Simulation summary

Formula  Symmetry  Case  Method  Remark  Result
ZrSnSe4  -  sheet  DFT-PBEsol  doubtful  CBM depth below vacuum 4.90 eV
A15 Nb3Sn  Pm-3n  Pd_Sn center, 1 of 8 replaced  DFT-r2SCAN  -  electronic DOS in a window of about ±0.4 eV centered on the Fermi energy 1.058 states/eV per atom
Hg8S6TeSe  Pm  -  DFT-HSE06  doubtful: it includes the strain energy of another functional's geometry  energy relative to the composition-weighted average of Hg4S3Se and Hg4S3Te in their Pmn21 forms 1.836 meV/atom
Ti2MoPd  Fm-3m  neutral Mo-on-Pd antisite, 32-atom cell  DFT-PBEsol  -  electronic DOS in a window of about ±0.4 eV centered on the Fermi energy 0.711 states/eV per atom
Pd4Ni4Sn3Ge  Cm  -  DFT-PBEsol  -  formation energy per atom -0.38 eV per atom
Al7P4Sb3  R3  -  DFT-HSE06  -  calculated energy gap 1.88 eV
YPdAl5  P4/mmm  neutral Al vacancy (12-fold site), 28-atom cell, from the pure elements  DFT (LDA)  doubtful: it includes the strain energy of another functional's geometry  formation enthalpy 1.60 eV
YTa2Ni9  R-3m  -  DFT-HSE06  -  electronic DOS in a window of about ±0.4 eV centered on the Fermi energy 0.605 states/eV per atom
BaIr4Si4  I4/m  Sb_Si center, 1 of 12 replaced  DFT-PBEsol  -  electronic DOS in a window of about ±0.4 eV centered on the Fermi energy 0.302 states/eV per atom
Ni5Cu  P4/mmm  (101) facet, film 7.2 angstroms in thickness  DFT-PBEsol  -  mean nearest-neighbor separation 2.375 Å; distance between the top and bottom atomic planes of the slab 6.130 Å; shortest interatomic distance d_min 2.323 Å
YZr3N4  Pm-3m  Ta_Zr center, 1 of 12 replaced  optB88-vdW  -  electronic DOS in a window of about ±0.4 eV centered on the Fermi energy 0.308 states/eV per atom
Sr2Cu4AlGe3  C222  Pd_Cu center (site 3 of 3), 1 of 12 replaced  DFT-r2SCAN  -  electronic DOS in a window of about ±0.4 eV centered on the Fermi energy 0.399 states/eV per atom